[sX-LDA] Bi2CdLa2O2Zn (P-4m2): computed VBM–CBM gap = 0.6 eV
[optB86b-vdW] AlNb4Ti5 (P4/mmm), on the lattice of Ti5W4Al: density of electronic states g(E) within roughly 0.2 eV on either side of the Fermi level = 1.552 states/eV per atom
[SevenNet-l3i5 (machine-learned potential)] InO7Pt2Y (Imma): Voigt–Reuss–Hill shear modulus = 75.07 GPa, isotropic Young's modulus in the Voigt–Reuss–Hill (VRH) scheme = 198.2 GPa, Poisson's ratio from the Hill-averaged bulk and shear moduli = 0.320, polycrystalline P-wave velocity = 5.679 km s⁻¹, polycrystalline shear wave velocity = 2.921 km s⁻¹, elastic-constant Debye temperature TD = 424.1 K
[r²SCAN] Mg2PbTe5Zn2 (R3m): lattice parameter a = 4.468 Å, unit-cell edge length c = 58.63 Å, theoretical density = 5.036 g/cc, average nearest-neighbour interatomic distance = 2.756 Å
[PBEsol+DMFT] Ru4SiGe (Pmn21): computed VBM–CBM gap = 0.0 eV
[HISS] Y5ScPt3Pd3 (Imm2): density of electronic states g(E) within roughly 0.4 eV on either side of the Fermi level = 0.468 states/eV per atom
[r²SCAN] Mg4Se5Te2Zn3 (R3m): density of electronic states g(E) within roughly 0.4 eV on either side of the Fermi level = 0.098 states/eV per atom
[MS2] MoPd2Ti3 (P-3m1): density of electronic states g(E) within roughly 0.4 eV on either side of the Fermi level = 0.962 states/eV per atom